Compound & Space group & System & Functional & Remark & Result \\
\hline
gaseous GeFI & - & name: fluoroiodogermylene & PBE0-D3(BJ)//ωB97X-D3(BJ) & - & VIE 9.69 eV \\
polar orthorhombic (Pca21) HfO2 & - & (111) film at -3% biaxial strain, uniform polarization reversal through the tetragonal structure & PBEsol & the same calculation in r2SCAN+rVV10 missed its lab check; the tetragonal structure is distorted; real films switch at far lower fields & intrinsic switching field from the maximum slope of the energy path, forward 13.9 MV/cm; theoretical intrinsic coercivity from the steepest slope of the polarization-reversal path, backward 13.9 MV/cm \\
Al(CH$_3$CH(CH$_2$)CH$_3$)3 adsorbed on Al/Co-terminated CoAl(110) & - & - & r2SCAN+rVV10//rev-vdW-DF2 & the same calculation in rev-vdW-DF2 missed its lab check; some starts fell apart, so it may be short-lived; the slab's lower magnetic state isn't used & adsorption energy E$_{ads}$ (negative = bound) -2.13 eV; formation energy relative to Al(s), CH$_4$(g) and H$_2$(g) 6.64 eV \\
strontium-doped Hf$_{0.5}$Zr$_{0.5}$O$_2$ in the polar Pca2_1 phase, Sr on 6.25% of cation sites with compensating V_O on 3.12% of O sites & - & biaxially strained (+2%) (111) film, one Hf$_{15}$Zr$_{15}$Sr$_2$O$_{62}$ special quasi-random supercell, monodomain state, direction 1 the long axis and direction 3 the polar axis, with P measured from fluorite & r2SCAN & not checked against measurements; the polar phase is strongly distorted & elastic stiffness C$_{11}$ 250 GPa; elastic stiffness C$_{22}$ 344 GPa; elastic stiffness C$_{33}$ 355 GPa; elastic stiffness C$_{23}$ 98 GPa; elastic stiffness C$_{13}$ 66 GPa; elastic stiffness C$_{12}$ 78 GPa \\
Y$_2$ReC$_2$ & Pnma, #62 & r²SCAN geometry, b < a < c setting & HSE06 + Boltzmann transport with a constant mean free path & the same calculation in r2SCAN missed its lab check; the mean Hall coefficient's sign depends on the scattering that is assumed & single-band carrier concentration at 295 K from the absolute value of the mean R$_H$ 2.34 ×10²² cm⁻³; Hall-effect mobility at 295 K per nm of carrier mean free path 0.991 cm² V⁻¹ s⁻¹ \\
α-quartz SiO$_2$ & - & complex of a substitutional F impurity at the O site and a substitutional F impurity at the O site, charge +1, spin 1/2, about C1 symmetry, nucleus: F with 2 Si at 1.68 to 1.86 Å, part of the defect, 4.56 Å from the atom with the most spin & r2SCAN on HSE06 geometries & this charge is never the stable one & Voronoi spin population of the atom 0.001 electrons \\
LuIrGe & Pnma & r2SCAN structure, axes b < a < c & PBEsol & - & Fermi velocity averaged over the Fermi surface 4.00 ×10⁵ m/s \\
the gas-phase dissociation ZrH2Cl → ZrHCl + H & - & - & r2SCAN-D4//ωB97X-D3(BJ) & not checked against measurements; a structure keeps a stray imaginary mode & bond dissociation energy D_0 3.00 eV \\
Mo & Im-3m, #229 & freestanding 3 nm thick membrane with (100) surface orientation, made, 19 monolayers, 300 K, transport along [011] & RPBE on rescaled r2SCAN geometries & not checked against measurements & width-normalized ballistic conductance 29.4 G₀/nm; area-specific ballistic conductance G$_{bal}$/A 0.755 ×10¹⁵ S/m²; ballistic conductance per unit area normalised by its bulk value 0.646; σ/σ$_{bulk}$ (same constant τ) 0.403 \\
LuPtIn & P-62m, #189 & after r2SCAN structural relaxation & HSE06 & - & resistivity–mean free path product for transport along a, constant-λ approximation 22.3 ×10⁻¹⁶ Ω m²; ρλ along the c axis at constant λ 8.96 ×10⁻¹⁶ Ω m²; ρ·λ (constant-MFP model, with ρ taken as 3/Tr σ) 14.9 ×10⁻¹⁶ Ω m² \\
gas-phase reaction Cu(iPr-amd) → Cu(CH3) + CH3CH(CH3)NC(CH3)NCHCH3 & - & iPr-amd: N,N'-diisopropylacetamidinate & ωB97M-V//PBE0-D3(BJ) & not checked against measurements & reaction enthalpy at 298 K 135.1 kJ mol⁻¹ \\
reaction Ru(cymene)(chd)* → Ru(cyclo[CH2CHCHCHCHCH])(cymene)* + H* on Ru(0001) & - & chd: 1,3-cyclohexadiene, cymene: p-cymene & rev-vdW-DF2 & this method puts whole depositions too far uphill & ΔE of reaction with adsorbates at infinite separation -2.55 eV \\
gaseous BMeF⁺ & - & singlet, cation of: fluoro(methyl)boron & ωB97X-D3(BJ) & - & net atomic charge of boron in the Hirshfeld scheme 0.66 e; Hirshfeld fragment charge of the CH3 ligand 0.30 e; net atomic charge of fluorine in the Hirshfeld scheme 0.04 e \\
the gas-phase oxidative addition MoCp(CO)(NO) + HCl → MoHCpCl(CO)(NO) & - & - & ωB97X-D3(BJ) & - & distance in the product between the formerly bonded Cl and H atoms 3.85 Å; Mayer bond order (MBO) of the cleaved Cl–H bond in the product 0.00; d(Mo–Cl) of the new bond in the product 2.43 Å; product Mayer bond order for the newly created Mo–Cl bond 0.91; d(Mo–H) of the new bond in the product 1.68 Å; product Mayer bond order for the newly created Mo–H bond 0.78 \\
aluminum-doped HfO$_2$ in the polar Pca2_1 phase, Al on 6.25% of cation sites with compensating V_O on 1.56% of O sites & - & (111) film, +2% epitaxial strain, one Hf$_{30}$Al$_2$O$_{63}$ SQS supercell & r2SCAN+rVV10 & - & average Bader charge per Al atom 2.60 e; average Bader charge per Hf atom 2.73 e; average Bader charge per O atom -1.38 e \\
aqueous acid etch step on an oxidized Sn nitride surface (cluster Sn(OH)$_3$-NHSn(OH)$_3$, Sn-N bond hydrolyzed with H$_3$O⁺) & - & reactants plus 3 explicit H2O, etchant conc. 1 M, hydrolysis route & PBE0-D3(BJ)/SMD//B3LYP-D4 & this method missed its lab check; includes the metal's uptake of water; the metal may hold too few waters; forms with a further bridge, which can be much lower, were left out & G$_{rel}$ of the reactant complex (RC) at 25 °C, with the infinitely separated reactants set to zero -87.2 kJ mol⁻¹; Gibbs energy ΔG of the post-reactive complex relative to the reactants at infinite separation (25 °C) -89.4 kJ mol⁻¹ \\
amorphous Si$_3$N$_4$ film surface with NH$_2$ and NH site densities of 4.3 and 4.3 nm⁻², respectively & - & reaction NH2* + MeSO3H → O3SMe* + NH3 (MeSO3H = methanesulfonic acid), 1.16 nm² periodic slab, gas held at 10 Pa & transition-state theory on ωB97M-V//r2SCAN+rVV10 & r2SCAN+rVV10 missed its lab check on sticking probabilities; its edge-sharing tetrahedra may be unusually reactive; one patch of a glass that a learned potential made; the slab has a lower form & log₁₀ of the net reaction rate per surface site (s⁻¹) at 150 °C, side reactions ignored 4.4; log₁₀ of the net reaction rate per surface site (s⁻¹) at 250 °C, side reactions ignored 3.9; log₁₀ of the net reaction rate per surface site (s⁻¹) at 350 °C, side reactions ignored 3.2; log₁₀ of the net reaction rate per surface site (s⁻¹) at 450 °C, side reactions ignored 2.7 \\
ZrO$_2$:(Ge,Ti) in the polar Pca2₁ phase, on 3.12% and 3.12% of cation sites respectively & - & fully relaxed, one Zr$_{30}$GeTiO$_{64}$ special quasirandom structure (SQS), single-domain, x_1 along the long axis and x_3 along P, with P referenced to fluorite & PBEsol & not checked against measurements & piezoelectric strain coefficient d$_{33}$ -2.8 pm/V; piezoelectric strain coefficient d$_{31}$ -6.5 pm/V; piezoelectric strain coefficient d$_{32}$ -3.5 pm/V; piezoelectric strain coefficient d$_{15}$ -7.0 pm/V; piezoelectric strain coefficient d$_{24}$ 12.0 pm/V; effective d33,f of a film clamped by its substrate, along c -5.49 pm/V \\
the gas-phase abstraction PtCl2(CO)2 + SiCl3 → PtCl(CO)2 + SiCl4 & - & - & CCSD(T)//ωB97X-D3(BJ) & the same calculation in ωB97M-V missed its lab check on transition metals' reaction enthalpies; strong spin-orbit coupling is left out & enthalpy of reaction at 298 K -130.3 kJ mol⁻¹ \\
Sn(O$_2$CH) + O$_2$CH dissociation channel of the isolated Sn(O$_2$CH)$_2$ molecule & - & - & r2SCAN-D4//ωB97X-D3(BJ) & not checked against measurements & bond dissociation energy D_0 4.01 eV \\
B in place of one Si atom in the top plane of the Si-terminated tetragonal MoSi2(112) surface & - & B relaxes off the site & rev-vdW-DF2 & - & B z-coordinate relative to the top atoms of the clean slab (positive towards vacuum) -0.98 Å; deviation of the boron atom from the regular lattice position 1.61 Å; minimum B–Si interatomic distance 1.97 Å; q$_{Bader}$(B) -1.58 e; maximum relaxation distance of any host atom 0.56 Å \\
amorphous InGaZnO4 (cooled at 3 K/ps) & - & O atom (bonded to 1 In and 2 Zn; 2.58 Å from the defect) at an O vacancy (charge 0; the missing O was bonded to 1 In, 1 Ga and 2 Zn; nearest metals Ga at 1.7 Å, Zn at 1.7 Å, In at 2.6 Å, Zn at 2.8 Å and Ga at 3.7 Å) & LAK on r2SCAN geometries & such values missed their lab check; a learned potential made the glass & ¹⁷O QCC (C_Q) 4.74 MHz \\
AlN & - & complex of a substitutional O impurity at the N site and the Al vacancy, most favourable atomic arrangement for each defect charge & HSE06 & not checked against measurements & minimum eigenvalue of the elastic dipole tensor P(q = -2), electron chemical potential at the VBM (positive for a defect that expands the host) -10.1 eV; second-largest principal value of the elastic dipole tensor P$_{ij}$ at q = -2 with the Fermi level at the valence band edge (positive sign for expansion) 13.0 eV; largest principal value of the elastic dipole tensor in charge state -2 with the Fermi level at the VBM (positive for lattice expansion) 14.8 eV \\
O interstitial in 2:1:2 (In:Ga:Zn) amorphous In-Ga-Zn oxide & - & Fermi energy at the conduction band edge, ½O$_2$ reference, site relaxing to an O–O peroxide dimer in the 0 charge state, with Ga at 2.05 Å and In at 2.24 Å on one end, Ga at 1.91 Å and In at 2.21 Å on the other & HISS & a learned potential made the glass; not checked against measurements, and a related check on crystals missed; a single hole may be bound too weakly; one site in one model & formation energy at charge -1 0.18 eV \\
exchange reaction TiF$_4$(g) + AlI$_3$(g) → TiF$_3$I(g) + AlFI$_2$(g) & - & - & ωB97M-V//ωB97X-D3(BJ) & not checked against measurements & enthalpy of reaction at 298 K 11.5 kJ mol⁻¹; reaction Gibbs energy Δ$_r$G at 100 °C and 1 bar 2.1 kJ mol⁻¹; reaction Gibbs energy Δ$_r$G at 200 °C and 1 bar -0.8 kJ mol⁻¹; reaction Gibbs energy Δ$_r$G at 300 °C and 1 bar -3.6 kJ mol⁻¹; reaction Gibbs energy Δ$_r$G at 400 °C and 1 bar -6.5 kJ mol⁻¹ \\
Lu$_5$Ir$_3$ & P6$_3$/mcm, #193 & after r2SCAN structural relaxation & r2SCAN + SOC + Boltzmann transport with a constant mean free path & the same calculation in r2SCAN missed its lab check; the mean Hall coefficient's sign depends on the scattering that is assumed; may not be converged & ordinary low-field Hall coefficient R$_H$ for B ∥ a at 295 K (negative for electrons) -1.31 ×10⁻¹⁰ m³/C; low-field ordinary Hall coefficient R$_H$ at 295 K for B ∥ c 4.97 ×10⁻¹⁰ m³/C; direction-averaged ordinary low-field Hall coefficient R$_H$ at 295 K (negative for electrons) 0.784 ×10⁻¹⁰ m³/C \\
In$_2$O$_3$ in the amorphous state & - & O atom (bonded to 4 In at 2.10 to 2.31 Å), quenched, defect-free, sample ID 3 & r2SCAN with semicore states & such values missed their lab check; a learned potential made the glass & ¹⁷O QCC (C_Q) 1.51 MHz \\
aqueous Si-N scission with OH⁻ as the etching species (Si(CH$_3$)(OH)$_2$-NHSiH$_3$ cluster for SiCN) & - & 3 added explicit waters, c(etchant) = 1 mol/L, along the associative path & ωB97M-V/SMD//B3LYP-D4 & this method missed its lab check & G$_{rel}$ of the reactant complex (RC) at 25 °C, with the infinitely separated reactants set to zero 8.2 kJ mol⁻¹; Gibbs free energy of the first transition state (Si-O bond formation) relative to the separated reactants at 25 °C 52.9 kJ mol⁻¹; G(adduct intermediate) − G(separated reactants) at 25 °C 36.8 kJ mol⁻¹; ΔG‡ of the second TS (Si–N scission with H transfer, 25 °C) measured from the separated reactants 67.7 kJ mol⁻¹; Gibbs energy ΔG of the post-reactive complex relative to the reactants at infinite separation (25 °C) -34.0 kJ mol⁻¹ \\
dissociative electron attachment to gas-phase GeF$_2$(NH$_2$) yielding GeF(NH$_2$)⁻ + F & - & - & B2GP-PLYP-D3(BJ)//ωB97X-D3(BJ) & not checked against measurements & thermodynamic threshold (T = 0 K) 3.02 eV \\
clean Rh(111) & - & Cl atom (in ClIn; bonded to In) of reacted InCl3 (split into ClIn (on Rh) and 2 × Cl (on Rh)), adsorbate coverage of 1.01 per nm² & r2SCAN on r2SCAN+rVV10 geometries & other products may be lower & atoms-in-molecules (AIM) charge on Cl in the ground state -0.55 e \\
the gas-phase dissociative ionization e⁻ + SiH3Ph → SiH3⁺ + Ph + 2 e⁻ & - & - & ωB97M-V//ωB97X-D3(BJ) & not checked against measurements & thermodynamic threshold (T = 0 K) 12.17 eV \\
H interstitial at Si$_3$N$_4$/polar Al$_{0.25}$Ga$_{0.75}$N interfaces & - & 5.0 Å into the amorphous Si3N4 from interface 1, the metal face, (0001), of Al0.25Ga0.75N against Si3N4, bonded to 1 N at charge +1, bonded to 1 Si at charge -1, Fermi level at the VBM of Al0.25Ga0.75N, against H2 molecules & HSE06 & one site in one model; its depth differs with its charge; not checked against measurements & formation energy of the defect with charge q = +1 -2.83 eV \\